{"compound": "hexagonal B6ScTi2", "space_group": "P6/mmm", "method": "r²SCAN", "density of states at the Fermi level [per eV per atom]": 0.20}